cubic Be₁₃Sc [Fm3̄c] | r2SCAN | density of states at the Fermi energy 0.20 per eV per atom